DFT results

Crystal, Space group, Method, ρ_calc [g cm⁻³], Mean nearest-neighbour distance [Å], Lattice parameter along the a axis [Å], b lattice parameter [Å], c-axis lattice parameter [Å], Angle β between the conventional lattice vectors a and c [degrees]
Al2N4ZnZr, "Pm, no. 6", r²SCAN, 4.611, 1.922, 5.313, 3.280, 5.510, 90.47